Simulation summary

Compound, Symmetry, System, Functional, Remark, Result
the gas-phase dissociative electron attachment e⁻ + AlMe2(NEt2) → AlMe2 + NEt2⁻, -, -, PBE0-D3(BJ)//ωB97X-D3(BJ), not checked against measurements, 0 K thermochemical threshold energy 3.22 eV
NTa2, P-31m, interstitial Au (Au_i) diffusion, r2SCAN, not checked against measurements, migration energy in the (001) plane 1.55 eV; migration energy for three-dimensional diffusion 2.61 eV; highest saddle-point energy along the Au diffusion path relative to bulk Au 8.87 eV
C, Fd-3m, "Cd on C's site, in its lowest form at each charge", HSE06, -, "ΔE_form at ε_vol = -1.5% (hydrostatic), q = -1, EF at VBM 684 meV; ΔE_form at ε_vol = +1.5% (hydrostatic), q = -1, EF at VBM -668 meV; ΔEf at -2% biaxial strain in the (001) plane, lowest-energy defect orientation, q = -1, EF = E_VBM 1365 meV; ΔEf at +2% biaxial strain in the (001) plane, lowest-energy defect orientation, q = -1, EF = E_VBM -1977 meV; ΔE_form (-1% strain, uniaxial stress ∥ [110], q = -1, EF at VBM, most stable orientation) 262 meV; ΔE_form (+1% strain, uniaxial stress ∥ [110], q = -1, EF at VBM, most stable orientation) -499 meV"
MoSi2, I4/mmm, "C11b crystal, stretched in the [001] direction, cell otherwise free to relax", r2SCAN, this method missed its lab check; in r2SCAN an instability sets in before the peak, ideal tensile strength (first maximum of the true stress) 38.0 GPa; theoretical strength as a fraction of the modulus of elasticity E 0.075